Computed values

gas-phase dissociative electron attachment e⁻ + CrCp(NH2) → Cr(NH2)⁻ + Cp | CCSD(T)//ωB97X-D3(BJ) (remark: not checked against measurements) | thermochemical threshold energy at 0 K: 3.13 eV
gas-phase dissociative ionization e⁻ + Zr(NMe2)3(OSiH3) → Zr(NMe2)3⁺ + SiH3O + 2 e⁻ | ωB97M-V//ωB97X-D3(BJ) (remark: not checked against measurements) | thermochemical threshold energy at 0 K: 11.04 eV
gas-phase ion-pair formation e⁻ + CoCp(NCMe) → CoCp⁻ + MeCN⁺ + e⁻, NCMe: acetonitrile | PBE0-D3(BJ)//ωB97X-D3(BJ) (remark: not checked against measurements; a ground state's spin is unsure; a structure keeps a stray imaginary mode) | thermochemical threshold energy at 0 K: 12.55 eV
gas-phase dissociative ionization e⁻ + SbCl2(OtBu) → SbCl2⁺ + OtBu + 2 e⁻ | ωB97M-V//ωB97X-D3(BJ) (remark: not checked against measurements) | thermochemical threshold energy at 0 K: 11.42 eV
gas-phase dissociative ionization e⁻ + Fe(CO)4(NMe3) → Fe(CO)4 + NMe3⁺ + 2 e⁻ | PBE0-D3(BJ)//ωB97X-D3(BJ) (remark: not checked against measurements; the double hybrid and the other functionals disagree; a ground state's spin is unsure) | thermochemical threshold energy at 0 K: 8.56 eV
gas-phase dissociative electron attachment e⁻ + Ru(CO)(tBu-dad) → Ru(CO)⁻ + tBu-dad, tBu-dad: 1,4-di-tert-butyl-1,4-diazabutadiene | PBE0-D3(BJ)//ωB97X-D3(BJ) (remark: not checked against measurements; a ground state's spin is unsure) | thermochemical threshold energy at 0 K: 1.72 eV
gas-phase ion-pair formation e⁻ + In(SiMe3)Cl2 → InCl2⁻ + SiMe3⁺ + e⁻ | CCSD(T)//ωB97X-D3(BJ) (remark: not checked against measurements) | thermochemical threshold energy at 0 K: 5.77 eV
gas-phase dissociative ionization e⁻ + Ti(MeCp)H3 → Ti(MeCp)H2⁺ (rearranged) + H + 2 e⁻ | PBE0-D3(BJ)//ωB97X-D3(BJ) (remark: not checked against measurements) | thermochemical threshold energy at 0 K: 8.46 eV
gas-phase ion-pair formation e⁻ + Ti(NMe2)3(OSiH3) → Ti(NMe2)3⁺ + SiH3O⁻ + e⁻ | B2GP-PLYP-D3(BJ)//ωB97X-D3(BJ) (remark: not checked against measurements) | thermochemical threshold energy at 0 K: 7.77 eV
gas-phase dissociative ionization e⁻ + BMe2(hfac) → BMe2⁺ + hfac + 2 e⁻, hfac: hexafluoroacetylacetonato | r²SCAN-D4//ωB97X-D3(BJ) (remark: not checked against measurements) | thermochemical threshold energy at 0 K: 11.52 eV
reaction ReOF4(g) + e⁻ → ReF4⁺(g) + O⁻(g) + e⁻ | CCSD(T)//ωB97X-D3(BJ) (remark: not checked against measurements; some of this molecule's thresholds have a large triples correction) | thermochemical threshold energy at 0 K: 14.79 eV
the gas-phase dissociative ionization e⁻ + LaCl3(NCMe) → LaCl3⁺ + MeCN + 2 e⁻, NCMe: acetonitrile | CCSD(T)//ωB97X-D3(BJ) (remark: not checked against measurements) | thermochemical threshold energy at 0 K: 11.35 eV
gas-phase dissociative ionization e⁻ + SnMe(NMe2)3 → SnMe(NMe2)2 + NMe2⁺ (rearranged) + 2 e⁻ | ωB97M-V//ωB97X-D3(BJ) (remark: not checked against measurements) | thermochemical threshold energy at 0 K: 8.31 eV
gas-phase ion-pair formation e⁻ + VH(NHMe)3 → V(NHMe)3⁺ + H⁻ + e⁻ | r²SCAN-D4//ωB97X-D3(BJ) (remark: not checked against measurements) | thermochemical threshold energy at 0 K: 7.74 eV
gas-phase dissociative ionization e⁻ + RhCp(NH3) → RhCp⁺ + NH3 + 2 e⁻ | CCSD(T)//ωB97X-D3(BJ) (remark: not checked against measurements) | thermochemical threshold energy at 0 K: 7.61 eV
gas-phase dissociative electron capture by AsCl2(hmds) giving neutral AsCl2 and the hexamethyldisilazide anion, hmds: bis(trimethylsilyl)amido | B2GP-PLYP-D3(BJ)//ωB97X-D3(BJ) (remark: not checked against measurements) | thermochemical threshold energy at 0 K: 0.71 eV